Q: What does WC give for a neutral Zr interstitial in HfZrO4 (space group P-4m2) (24-atom cell, from the pure elements) (remark: doubtful: it includes the strain energy of another functional's geometry)?
A: The E_f is 3.29 eV.

Task: estimate the r²SCAN result for the neutral Va_N defect (site 3 of 3) in C3Hf4N3Zr2 (space group Cm, monoclinic) (supercell size: 24 atoms, reference: pure elements) (remark: doubtful).
Answer: E_f 3.52 eV

Task: estimate the LDA result for a neutral C vacancy in TaNbC2 (space group R-3m) (28-atom cell, from the pure elements).
Answer: E_f 0.32 eV

Q: What does SevenNet-l3i5 (machine-learned potential) give for the neutral Va_Ni defect in NiPd (space group P-6m2, hexagonal) (nickel-rich, 36 atoms/cell)?
A: The E_f is 0.88 eV.

Task: estimate the PET-MAD-S 1.6+D3(BJ) (machine-learned potential) result for the neutral Va_Au defect in AuRb (space group Pm-3m, cubic) (rubidium-rich, 32 atoms/cell).
Answer: E_f -0.34 eV

Q: What does PBE+D3 give for the neutral Sb_Ag defect in AgCuMg2Sb2 (space group R3m, rhombohedral) (supercell size: 24 atoms, reference: pure elements) (remark: doubtful: it includes the strain energy of another functional's geometry)?
A: The E_f is 2.09 eV.

Q: What does PBE+D3(BJ) give for a neutral S-on-Hf antisite (site 1 of 4) in Hf4TiS2Se8 (space group P3m1) (45-atom cell, from the pure elements)?
A: The E_f is 5.21 eV.

Task: estimate the PET-OMat-S (machine-learned potential) result for a neutral Se-on-Hg antisite (next to 1 S and 3 Se) in Cd4Hg2SSe5 (space group P3m1) (36-atom cell, from the pure elements).
Answer: E_f 1.48 eV